Computed values

AlSiSb (#156), (11-20) plane strained biaxially by -1.5%
functional: hybrid DFT (HSE06)
theoretical bandgap: 0.51 eV

Mg2ScN (#166)
functional: DFT (LDA)
frequency of the lowest Γ-point optical mode (negative values denote imaginary frequencies): 64.34 cm^-1